formula & case & functional & remark & average metal–oxygen bond distance for O bonded to 3 cations on the side with the lower vacuum level [Å] & mean Bader (AIM) charge per O atom bonded to 3 cations at the face whose vacuum level lies lower [e] & average bond length of 1-fold cation-coordinated OH at the termination with the lower vacuum level [Å] & average Bader charge q(OH) at sites with 1 nearest-neighbour cation on the face of lower vacuum level [e] & average bond length of OH bonded to 2 cations on the surface with the lower vacuum level [Å] & mean Bader charge on OH coordinated to 2 cations on the lower-vacuum-level side [e] \\
\hline
substrate-free Hf0.5Zr0.5O2 film 8 cation layers thick, cut parallel to the (210) plane of the antipolar Pbca crystal & indexed on a 10.0 × 5.2 × 5.1 Å cell, Hf and Zr in alternate planes, with 3 H2O taken up on each face per 73 Å² cell & r2SCAN+rVV10 & not checked against measurements; sensitive to the arrangement of H & 2.10 & -1.31 & 1.98 & -0.66 & 2.20 & -0.70 \\